Computed values

Task: estimate the r2SCAN result for a neutral missing Li atom in LiIrZn2 (Fm-3m, no. 225) (Li-rich).
Answer: ΔEf 1.33 eV

Q: What does r2SCAN for the defects, against the other code's G0W0 band edges give for spinel ZnIn2O4 (Fd-3m, no. 227)?
A: The Fermi-level limit for hole doping measured upward from the one-shot GW valence band top is 2.43 eV and the n-type doping limit below the G0W0 CBM is -0.96 eV.